Simulation summary

harmonic transition-state theory on RPBE//rev-vdW-DF2 predicts that the reaction Mo(N(CH3)2)4* → Mo(N(CH3)2)3* + N(CH3)2* on Mo(321) precovered with 3.0 N(CH3)2 per nm² (supercell area of 1.67 nm²) (remark: may be too fast, as any rise to the separated fragments isn't counted; the reactant is unbound in this method, so this means little) has a log10(k_f/s⁻¹) at 200 °C of 9.9, a log10(k_f/s⁻¹) at 300 °C of 10.5 and a log10(k_f/s⁻¹) at 400 °C of 10.9. harmonic transition-state theory on rev-vdW-DF2 gives the reaction Ru(C2H5)Cp(CO)2* → Ru(CH3CH)Cp(CO)2* + H* on NH-precovered Ru(101̄5) (8.9 nm⁻²) (supercell area of 1.69 nm²) (remark: this method missed its lab check on clean surfaces' barriers; may be too fast, as any rise to the separated fragments isn't counted) a log10(k_f/s⁻¹) at 200 °C of 12.9, a log10(k_f/s⁻¹) at 300 °C of 12.9, a log10(k_f/s⁻¹) at 400 °C of 12.9 and a log10 of the unblocked reaction probability per gas-surface encounter at 300 °C (no blocking by the layer) of 0.0. harmonic transition-state theory on optB88-vdW//rev-vdW-DF2 predicts that CH₃CH(CH₃)OH* → CH₃CH(CH₂)OH* + H* on Ir(111) precovered with 2.9 PF₃/nm² (supercell area of 1.03 nm²) (remark: the same calculation in rev-vdW-DF2 missed its lab check on clean surfaces' barriers; may be too fast, as any rise to the separated fragments isn't counted) has a log10(k_f/s⁻¹) at 200 °C of 4.2, a log10(k_f/s⁻¹) at 300 °C of 5.5 and a log10(k_f/s⁻¹) at 400 °C of 6.4. harmonic transition-state theory on r2SCAN+rVV10//rev-vdW-DF2 predicts that the reaction Rh(C2H4)2(acac)* → Rh(C2H4)(acac)* + C2H4* on Rh(211) precovered with 7.3 CO per nm² (1.78 nm² cell, acac: acetylacetonate) (remark: the same calculation in rev-vdW-DF2 missed its lab check on clean surfaces' barriers; the barrier may be far too high, as the path may not begin at the reactant's lowest pose; a lower path may have been missed; DFT didn't follow the whole path; the slab's lower magnetic state isn't used; may be too fast, as any rise to the separated fragments isn't counted) has a log10(k_f/s⁻¹) at 200 °C of 1.3, a log10(k_f/s⁻¹) at 300 °C of 3.2, a log10(k_f/s⁻¹) at 400 °C of 4.5 and a log10 of the unblocked reaction probability per gas-surface encounter at 300 °C (no blocking by the layer) of 0.0.